Calculated properties

| compound | space group | system | functional | remark | result |
|---|---|---|---|---|---|
| CsRbRuCl4Br2 | I-4m2 | - | DFT-PBEsol | - | ΔHf -1.26 eV atom⁻¹ |
| 1T-tantalum disulphide | P-3m1, trigonal | +1% uniaxial strain along [11-20] | r²SCAN+D3(BJ) | - | theoretical VBM–CBM gap 0.00 eV |
| ordered Ca2IrRhAl0.5Ga0.5 | C2, monoclinic | - | DFT-PBEsol | - | volume 19.9 Å3/atom |
| VSn4S6Se4 | P3m1 | - | BEEF-vdW | - | density of electronic states g(E) within roughly 0.4 eV on either side of the Fermi level 0.267 states/eV per atom; near-EF spin polarization 62.35 %; largest local magnetic moment (spin contribution) 1.407 μB |
| LaYbH2O4 | Pm, monoclinic | -0.8% biaxial strain in the (100) plane | r²SCAN+rVV10 | - | volume 11.5 Å3/atom |
| Zr2Ag2In3Sn | Fmmm, orthorhombic | - | DFT-HSE06 | - | volume 20.8 Å3/atom |
| CoPtNi6 | P-6m2, hexagonal | - | DFT (LDA) | - | net magnetization 0.70 μB/atom |
| MgAlGaHfO6 | R3, rhombohedral | - | WC | doubtful | hole effective mass mh* harmonically averaged over directions 1.874 m₀ |
| TiMo3Si8 | Pm, monoclinic | on the lattice of TiMo3Ge8 | MS-B86bl | - | theoretical VBM–CBM gap 0.00 eV |
| Zr2VAl3 | R-3m, rhombohedral | spins alternating (0001) planes | DFT-r2SCAN | doubtful: it includes the strain energy of another functional's geometry | total energy referenced to the ferromagnetically initialised calculation -341.2 meV per V atom |
| BaMgZnGa2 | F222, orthorhombic | - | DFT-r2SCAN | - | ΔHf -0.38 eV atom⁻¹ |
| TaCoSi | R-3m, rhombohedral | - | r²SCAN-L | - | ΔHf -0.14 eV atom⁻¹ |
| pyrite-type GeN2 | - | -2% uniaxial strain along [111] | DFT-PBEsol | - | median optical transition energy E_med 7.948 eV; E_strained − E_unstrained 6.483 meV per atom; uniaxial normal stress (compression negative) -11.81 GPa |
| Pd6Se | R-3m, rhombohedral | - | DFT-r2SCAN | - | ΔHf -0.03 eV atom⁻¹ |
| C30H18 | C2/c, monoclinic | at 4 GPa | r²SCAN+D3(BJ) | - | hole effective mass mh* harmonically averaged over directions 1.064 m₀ |
| CeBiTe | P4/nmm, tetragonal | -4.5% biaxial strain in the (100) plane | DFT-PBEsol | - | net magnetization 0.22 μB/atom |